Sc6SbAs2Se3 [C2/m, #12] was studied in r2SCAN, where its mean imaginary part of the interband dielectric function from 800 to 2500 nm equals 8.0.
Within r2SCAN, GaZr4C2 [Cmcm, #63] is found to have a mean imaginary part of the interband dielectric function from 800 to 2500 nm of 24.